Compound	Symmetry	Case	Functional	Remark	Result
TiSi	No. 62	free-standing [001] nanowire (d = 1.06 nm), 30-atom Ti₁₅Si₁₅ repeat unit, axial transport at 300 K	PBEsol on rescaled r2SCAN geometries	not checked against measurements	ballistic electrical conductance for a chemical potential shift of -0.2 eV 3.09 G₀; ballistic electrical conductance for a chemical potential shift of -0.1 eV 4.37 G₀; ballistic electrical conductance for a chemical potential shift of +0.1 eV 2.93 G₀; ballistic electrical conductance for a chemical potential shift of +0.2 eV 2.64 G₀
AuAl2	Fm-3m	free-standing 0.47 nm diameter [110] nanowire, 4 atoms per repeat, as Al3Au, 300 K, current along the wire	PBEsol + non-self-consistent spin-orbit coupling on rescaled r2SCAN geometries	not checked against measurements; partly reconstructed from the ideal cut	ballistic electrical conductance for a chemical potential shift of -0.2 eV 2.99 G₀; ballistic electrical conductance for a chemical potential shift of -0.1 eV 2.67 G₀; ballistic electrical conductance for a chemical potential shift of +0.1 eV 2.95 G₀; ballistic electrical conductance for a chemical potential shift of +0.2 eV 2.30 G₀
Pt₂Si	No. 139	free-standing [001] nanowire (d = 0.63 nm), 12-atom Pt₈Si₄ repeat unit, axial transport at 300 K	PBEsol + non-self-consistent spin-orbit coupling on rescaled r2SCAN geometries	not checked against measurements	ballistic electrical conductance for a chemical potential shift of -0.2 eV 1.63 G₀; ballistic electrical conductance for a chemical potential shift of -0.1 eV 2.18 G₀; ballistic electrical conductance for a chemical potential shift of +0.1 eV 2.38 G₀; ballistic electrical conductance for a chemical potential shift of +0.2 eV 2.73 G₀
Al₃Ir	No. 194	free-standing [2-1-10] nanowire (d = 0.43 nm), 4-atom Al₃Ir repeat unit, axial transport at 300 K	PBEsol + non-self-consistent spin-orbit coupling on rescaled r2SCAN geometries	not checked against measurements; run without spin, though it may be magnetic	ballistic conductance G_b 1.85 G₀; conductance per unit cross-section in the ballistic limit 1.00 ×10¹⁵ S/m²; per-area ballistic conductance ratio (G/A)/(G/A)_bulk 3.76; σ/σ_bulk (same constant τ) 4.75